Calculated properties

## F5MgSb (P21/c), at 300 K
r²SCAN results
lattice thermal conductivity: 1.9 W/(m K)
isotopically pure lattice thermal conductivity: 1.9 W/(m K)
lattice thermal conductivity in 100 nm grains: 1.7 W/(m K)
lattice thermal diffusivity: 0.72 mm²/s
isochoric heat capacity: 2.58 MJ/(m³ K)
heat capacity weighted anharmonic linewidth percent of frequency: 4.7

## Ca2AlCrO5 (Ima2), at 300 K
r²SCAN+U results
lattice thermal conductivity: 5.0 W/(m K)
isotopically pure lattice thermal conductivity: 5.0 W/(m K)
lattice thermal conductivity in 100 nm grains: 3.9 W/(m K)
lattice thermal diffusivity: 1.9 mm²/s
isochoric heat capacity: 2.63 MJ/(m³ K)
heat capacity weighted anharmonic linewidth percent of frequency: 2.0

## strontium indium sulfide (SrIn2S4) (Cccm), at 600 K
r²SCAN+rVV10 results
lattice thermal conductivity: 1.4 W/(m K)
isotopically pure lattice thermal conductivity: 1.4 W/(m K)
lattice thermal conductivity in 100 nm grains: 1.1 W/(m K)
lattice thermal diffusivity: 0.87 mm²/s
isochoric heat capacity: 1.58 MJ/(m³ K)
heat capacity weighted anharmonic linewidth percent of frequency: 5.3

## Zr2RuPdBi2 (I-42d), at 300 K
r²SCAN results
lattice thermal conductivity: 8.3 W/(m K)
isotopically pure lattice thermal conductivity: 8.4 W/(m K)
lattice thermal conductivity in 100 nm grains: 4.5 W/(m K)
lattice thermal diffusivity: 4.7 mm²/s
isochoric heat capacity: 1.78 MJ/(m³ K)
heat capacity weighted anharmonic linewidth percent of frequency: 0.58

## zircon-type YAsO4 (I41/amd), at 600 K
r²SCAN results
lattice thermal conductivity: 6.5 W/(m K)
isotopically pure lattice thermal conductivity: 6.5 W/(m K)
lattice thermal conductivity in 100 nm grains: 5.1 W/(m K)
lattice thermal diffusivity: 2.3 mm²/s
isochoric heat capacity: 2.86 MJ/(m³ K)
heat capacity weighted anharmonic linewidth percent of frequency: 2.7

## barium mercury oxide (BaHgO2) (R-3m), at 600 K
r²SCAN results
lattice thermal conductivity (a): 2.7 W/(m K)
lattice thermal conductivity (b): 2.7 W/(m K)
lattice thermal conductivity (c): 4.5 W/(m K)

## BaMn(BO3)2 (R-3), at 300 K
r²SCAN+U results
lattice thermal conductivity (a): 8.4 W/(m K)
lattice thermal conductivity (b): 8.4 W/(m K)
lattice thermal conductivity (c): 3.3 W/(m K)

## ZnIrAsO6 (P-31c), at 300 K
r²SCAN results
lattice thermal conductivity (a): 8.5 W/(m K)
lattice thermal conductivity (b): 8.5 W/(m K)
lattice thermal conductivity (c): 4.0 W/(m K)